Compound, Space group, System, Functional, Remark, Result
amorphous HfO2 with 6.7 OH per 100 Å² of surface, -, "reaction [C4H10O3P]H* + Hf(NMe2)4 → [C4H10O3P]Hf(NMe2)3* + HNMe2 (Hf(NMe2)4 = tetrakis(dimethylamido)hafnium) at a full inhibitor layer of butylphosphonic acid (bound by BuPO3H2 + OH* → PC4H10O3* + H2O; 3.3 per nm²), supercell area of 1.19 nm²", r²SCAN+rVV10, "not checked against measurements; from a constrained structure, not a true saddle; one patch of a glass that a learned potential made; the top may be a constrained point on the way into the layer", ΔETS (vs. separated reactants) -0.52 eV
"AlN(10-10), with one OH on each top Al and one H on each top N, after adsorbing 4.3 HF per nm²", -, "removal of one surface atom as AlF3(g), cell area 0.93 nm²", rev-vdW-DF2//r²SCAN+rVV10, "not checked against measurements; a rebuilt layer, which a real surface needn't reach; an upper bound; the starting surface has a lower form", "ΔE_removal at the most favorable site found, with any ligands drawn from the surface 3.85 eV"
gaseous TaFCl4⁻, -, "doublet, anion of: tetrachlorofluorotantalum", ωB97X-D3(BJ), -, largest ∠Cl–Ta–F 124 degrees
non-crystalline Si3N4 with 4.3 surface NH2 and 4.3 surface NH per square nanometer, -, "MoCl5 adsorbed on a full inhibitor layer of 2,2,6,6-tetramethyl-3,5-heptanedione (enol) (bound by Hthd + NH2* → C11H19O2* + NH3; 1.7 per nm²), less one molecule per cell,, 1.16 nm² slab cell, gas phase at 10 Pa", transition-state theory on r²SCAN+rVV10, "not checked against measurements; one patch of a glass that a learned potential made; the adsorbed precursor is ionized, so this holds only at about one per cell; the reference layer relaxed to a lower form; the slab has a lower form; with estimated vibrations", "log10(θ) at adsorption-desorption equilibrium for the intact molecule, 400 °C, reactions ignored -5.0"
"MFM capacitor at V = 0 (film: Pca21 Hf0.5Zr0.5O2 (001), both electrodes: MoN (0001) with N termination)", -, "8 cation planes thick, ordered alloy, NiAs-type MoN strained to fit the film, abrupt single-domain model, polarization counted from cubic fluorite, planes counted from the interface that the polarization points away from", r²SCAN+rVV10, not checked against measurements; the electrode is strained by up to 8.1%; an electrode reconstructed, average atoms-in-molecules (AIM) charge per cation in cation layer 1 2.63 e; average atoms-in-molecules (AIM) charge per cation in cation layer 2 2.67 e; average atoms-in-molecules (AIM) charge per cation in cation layer 3 2.67 e; average atoms-in-molecules (AIM) charge per cation in cation layer 4 2.67 e; average atoms-in-molecules (AIM) charge per cation in cation layer 5 2.67 e; average atoms-in-molecules (AIM) charge per cation in cation layer 6 2.67 e
gaseous Zn(NHtBu), -, name: (tert-butylamido)zinc, PBE0-D3(BJ)//ωB97X-D3(BJ), not checked against measurements; the ion is at best metastable, IE_ad 7.32 eV
HCl oxidative addition at Rh(Me-amd)(CO) forming RhH(Me-amd)Cl(CO) in the gas phase, -, "Me-amd: N,N'-dimethylacetamidinate", ωB97M-V//ωB97X-D3(BJ), this method missed its lab check on transition metals' reaction enthalpies, heat of reaction ΔH at 298 K -134.0 kJ mol⁻¹; ΔG of reaction at 100 °C and 1 bar -79.2 kJ mol⁻¹; ΔG of reaction at 200 °C and 1 bar -64.2 kJ mol⁻¹; ΔG of reaction at 300 °C and 1 bar -49.3 kJ mol⁻¹; ΔG of reaction at 400 °C and 1 bar -34.5 kJ mol⁻¹
Ge, -, "rhodium at a substitutional site (RhGe), at the measured lattice, charge -1, atom: Ge with 1 Rh at 2.36 Å and 3 Ge at 2.40 to 2.47 Å, 2.4 Å from the defect", r²SCAN ΔSCF, such values missed their lab check; one k-point can split like atoms by about 0.3 eV, binding-energy shift of the Ge 2p photoemission peak from its position in the defect-free material -0.86 eV; Ge 2p initial-state CLS vs. defect-free bulk -0.79 eV; final-state contribution to the Ge 2p core-level shift relative to the perfect crystal -0.07 eV
alpha-AlF3, -, hydrogen replacing fluorine (HF), DD-RSH-CAM, the host's gap may be too wide, charge-state transition level (2+/0) referenced to the VBM 7.73 eV; charge-state transition level (2+/0) under the CBM 7.78 eV
"Hf(OMe)4 adsorbed on Si(100)-(2×1), with one Cl on each dimer atom", -, "molecular adsorbate, areal density 0.85 nm⁻²", rev-vdW-DF2//r²SCAN+rVV10, "not checked against measurements; counts from the monomer, though the vapour can be largely dimers; at best metastable, as a reacted form is lower in r2SCAN+rVV10", "adsorption energy, defined as E(adsorbate/surface) − E(surface) − E(free adsorbate) -0.40 eV"
gaseous AlBr3(py), -, name: tribromo(pyridine)aluminium, ωB97M-V//ωB97X-D3(BJ), -, Br(4p) character of the hole left by vertical ionisation 100 %; r.m.s. radius of the orbital that loses an electron on vertical ionisation 2.5 Å
product complex for Al(CH3)3 + SiCl(OSiH3)3 → Al(CH3)2Cl + Si(CH3)(OSiH3)3 in the gas phase, -, singlet; second reactant: a molecular model of a chloride; surface modeled: silica, ωB97M-V//ωB97X-D3(BJ), not checked against measurements, enthalpy relative to the separated reactants at 298 K -164.4 kJ mol⁻¹
"layered hexagonal phase of GaN with a lanthanum cation fraction of 25%, constrained to stay flat", -, "zero pressure, one Ga36La12N48 SQS", HSE06 on r²SCAN+rVV10 geometries, this method missed its lab check, theoretical bandgap energy (counting any defect levels) 1.87 eV
GaInO4Zn, P2/m, "oxygen-gallium pair (O_i–Ga_Zn), cations ordered, energetically most favourable configuration at each charge", HSE06, the pair may not be bound; not checked against measurements, "E_f(strained) − E_f(unstrained) for q = +1 at EF = E_VBM, hydrostatic ΔV/V0 = -1.5% 216 meV; E_f(strained) − E_f(unstrained) for q = +1 at EF = E_VBM, hydrostatic ΔV/V0 = +1.5% -212 meV; ΔE_form (-2% biaxial strain, (001) plane, q = +1, EF at VBM) 13 meV; ΔE_form (+2% biaxial strain, (001) plane, q = +1, EF at VBM) 1 meV; change in defect formation energy at -1% strain under uniaxial stress along [100], charge state +1, Fermi level at the VBM -17 meV; change in defect formation energy at +1% strain under uniaxial stress along [100], charge state +1, Fermi level at the VBM 17 meV"
SiO2/4H-SiC structure with polar interfaces, -, Si atom (bonded to 2 O at 1.65 to 1.66 Å and 1 C at 1.89 Å; 1.5 Å from the defect's centre; 1.1 Å into the amorphous SiO2 from the interface at the C face (000-1) of 4H-SiC) at an O vacancy (charge 0; 1.7 Å into the amorphous SiO2 from the interface at the C face (000-1) of 4H-SiC) in a stack, HSE06 ΔSCF, atoms' shifts narrowly missed their lab check; one small model of the interface; the frozen core made Si's shifts 12% too large in test molecules, Si 2p chemical shift relative to the same atom in the absence of the defect -0.89 eV
zinc-blende GeSi, -, "hydrogen-phosphorus pair (H_i–P_Si), an ordered alloy, charge 0, C3v symmetry, atom: the defect's P, with 1 H and 4 Ge as neighbours", r²SCAN, may depend on the cell's size and k-points, "Einstein frequency along the stiffest axis (all other atoms fixed) 364 cm^-1; ν̃_E (intermediate-stiffness axis, all other atoms fixed) 364 cm^-1; lowest vibrational wavenumber from the single-atom partial Hessian (all other atoms frozen) 339 cm^-1"
single Pd atom on suspended single-layer 1T-SnS2 with one V_S in the top face, -, -, rev-vdW-DF2 on r²SCAN+rVV10 geometries, "not checked against measurements; from below, a trap on the path costs more to leave", "ΔE‡ for downward passage through the sheet, relative to the landing site on the upper face 1.32 eV; permeation barrier through the sheet from the lower side, relative to the adsorption site where the atom lands 1.35 eV"
InP, -, "oxygen-oxygen pair (OP–OP), most stable configuration of each charge state", r²SCAN, -, charge-state transition level (2+/0) referenced to the VBM 0.37 eV; ∂(ε(+2/0) − E_VBM)/∂P -45 meV/GPa; pressure coefficient of EC − ε(+2/0) 130 meV/GPa
gaseous TiCpCl3, -, name: trichloro(cyclopentadienyl)titanium, PBE0-D3(BJ)//ωB97X-D3(BJ), not checked against measurements, vertical ionization energy 9.52 eV; IE_ad 9.18 eV; electron affinity at the fixed neutral geometry 1.66 eV; adiabatic electron affinity (EA_a) 2.15 eV; first VDE of the corresponding monoanion 2.47 eV
alpha-quartz O2Si, P3221, "hydrogen-hydrogen pair (H_i–H_i), charge 0, C2 symmetry, atom: the other of the defect's two H, with 1 H as neighbours", r²SCAN, -, "Einstein frequency along the stiffest axis (all other atoms fixed) 3226 cm^-1; ν̃_E (intermediate-stiffness axis, all other atoms fixed) 762 cm^-1; lowest vibrational wavenumber from the single-atom partial Hessian (all other atoms frozen) 594 cm^-1"
short-circuited metal-ferroelectric-metal capacitor with (001)-oriented Pca21 Hf0.5Zr0.5O2 and CoSi2(110) electrodes, -, "film: 8 cation layers of ordered alloy, electrodes: fluorite-type CoSi2 strained to film, model: abrupt and single-domain, polarization reference: cubic fluorite", r²SCAN+rVV10, the same calculation in HSE06 missed its lab check, n-type SBH (polarization away from the interface) 1.65 eV; electron SBH at the interface on the head side of the polarization vector 1.76 eV; φBp at the interface where P points from the electrode into the film 3.00 eV; hole SBH at the interface on the head side of the polarization vector 2.89 eV
Si–Si backbond cleavage by aqueous HF2⁻ at Si(OH)-Si in the H-terminated Si9 dimer cluster model of Si(100), -, "3 extra explicit H2O, [etchant] = 1 M, associative pathway", ωB97M-V/C-PCM//B3LYP-D4, this method missed its lab check, "Gibbs free energy of the reactant complex relative to the separated reactants at 25 °C 21.6 kJ mol⁻¹; free energy of activation from the separated reactants to the first transition state at 25 °C (Si–F bond formation with 2 hydrogen transfers) 48.3 kJ mol⁻¹; free-energy difference at 25 °C (first intermediate, an adduct, minus separated reactants) 33.1 kJ mol⁻¹; G_rel of the second TS (Si–Si bond rupture, 25 °C, zero at the isolated reactants) 56.3 kJ mol⁻¹; Gibbs free energy of the second intermediate (bond cleaved, new group on the central atom) relative to the separated reactants at 25 °C 47.6 kJ mol⁻¹; ΔG‡ of TS3 (step with 3 H transfers) with respect to the separated reactants at 25 °C 57.0 kJ mol⁻¹"
gas-phase DEA reaction CFCl + e⁻ → CCl + F⁻, -, -, B2GP-PLYP-D3(BJ)//ωB97X-D3(BJ), not checked against measurements, minimum energy thermochemically required for the reaction at 0 K 1.49 eV
"Ru/o-HfO2/Ru stack in short circuit ((111)-oriented Pca2_1 film, (0001)-oriented metal)", -, "4 cation planes thick, hcp Ru strained to fit the film, abrupt single-domain model, polarization counted from cubic fluorite, at the interface that the polarization points away from", r²SCAN+rVV10, not checked against measurements, "d_int (last cation plane of the film to first plane of the electrode) 2.91 Å; Δz_buckling (first electrode layer) 0.14 Å; area-normalized Bader charge of the adjacent half-electrode 1.32 e/nm²; avg. Bader charge, outermost film O -1.24 e; height of the film's outermost O atom relative to its last cation plane 0.99 Å"
dissociation of adsorbed AlBrI3 into adsorbed AlI3 and an adsorbed Br atom on Al-terminated γ-TiAl(110), -, -, harmonic transition-state theory on r²SCAN+rVV10//rev-vdW-DF2, the same calculation in rev-vdW-DF2 missed its lab check on barriers; the slab's lower magnetic state isn't used; a reactant or product has no intact minimum, log10(kf/s⁻¹) at 200 °C 5.0; log10(kf/s⁻¹) at 300 °C 6.3; log10(kf/s⁻¹) at 400 °C 7.2
short-circuited NiAl/BaTiO3/NiAl (001) heterostructure with Ni-terminated NiAl and with BaTiO3 in the tetragonal P4mm phase, -, "film: 17 cation layers, termination: BaO, electrodes: NiAl (CsCl prototype) strained to the film, model: abrupt single-domain", PBEsol on r²SCAN+rVV10 geometries, the same calculation in HSE06 missed its lab check, n-type SBH (polarization away from the interface) 0.54 eV; electron SBH at the interface on the head side of the polarization vector 0.34 eV; φBp at the interface where P points from the electrode into the film 1.28 eV; hole SBH at the interface on the head side of the polarization vector 1.48 eV
cubic zincblende GaN having O on 12.5% of its anion sites and compensating vacancies on 4.17% of its cation sites, -, "σ = 0, Ga46N42O6 supercell", PBEsol, not checked against measurements, a 4.494 Å
amorphous TiO2 with 4.1 OH per 100 Å² of surface, -, "reaction O-H* + Mo(NMe2)4 → O-Mo(NMe2)3* + HNMe2 (Mo(NMe2)4 = tetrakis(dimethylamido)molybdenum), 1.46 nm² slab cell, gas phase at 10 Pa", transition-state theory on rev-vdW-DF2//r²SCAN+rVV10, not checked against measurements; one patch of a glass that a learned potential made, "Arrhenius desorption energy E_des of the gaseous product, T = 250 °C 0.69 eV; log10[k_des(product) (s⁻¹)] at 250 °C 11.8"
the gas-phase reaction SnMe2(OH)2 → SnMe(OH)2 + Me, -, -, ωB97M(2)//PBE0-D3(BJ), -, ΔH_diss(298 K) of the bond 290.8 kJ mol⁻¹
SiF3N(CH3)2 on the Si-terminated C49-TiSi2(021) surface (a < c < b), -, -, r²SCAN+rVV10//rev-vdW-DF2, the same calculation in rev-vdW-DF2 missed its lab check on binding energies, harmonic Gibbs free energy of adsorption at 10 Pa and 200 °C 0.75 eV; harmonic Gibbs free energy of adsorption at 10 Pa and 300 °C 1.01 eV; harmonic Gibbs free energy of adsorption at 10 Pa and 400 °C 1.26 eV
the aqueous cleavage of the Si-O bond of Si(OH)3-OZr(OH)3 (a cluster model of a silicate of Zr) by F⁻, -, "3 further explicit waters, etchant at 1 mol/L, associative path", ωB97M-V/C-PCM//B3LYP-D4, "this method missed its lab check; includes the metal's uptake of water; the metal may hold too few waters; forms with a further bridge, which can be much lower, were left out", "Gibbs free energy of the reactant complex relative to the separated reactants at 25 °C -73.9 kJ mol⁻¹; Gibbs free energy of the first transition state (Si-F bond formation) relative to the separated reactants at 25 °C -0.3 kJ mol⁻¹; G_rel of the intermediate (adduct, 25 °C, separated reactants as reference) -42.3 kJ mol⁻¹; Gibbs energy at 25 °C of the second transition state, where the silicon–oxygen bond breaks, referenced to infinitely separated reactants -14.3 kJ mol⁻¹; free energy of the product complex with respect to the isolated reactants at 25 °C -41.3 kJ mol⁻¹"
splitting of the silicon model compound SiHF2-SiH3 at the Si-Si bond by HF in water, -, "3 extra explicit H2O, [etchant] = 1 M, associative pathway", DLPNO-CCSD(T)/CBS//B3LYP-D4 plus ωB97M-V/SMD solvation, this method missed its lab check, "Gibbs free energy of the reactant complex relative to the separated reactants at 25 °C 25.9 kJ mol⁻¹; free energy of activation from the separated reactants to the first transition state at 25 °C (Si–F bond formation with 2 hydrogen transfers) 36.0 kJ mol⁻¹; G_rel of the intermediate (adduct, 25 °C, separated reactants as reference) 20.8 kJ mol⁻¹; TS2 free energy referenced to the infinitely separated reactants (Si–Si bond rupture and H transfer, 25 °C) 86.0 kJ mol⁻¹; free energy of the product complex with respect to the isolated reactants at 25 °C -90.9 kJ mol⁻¹"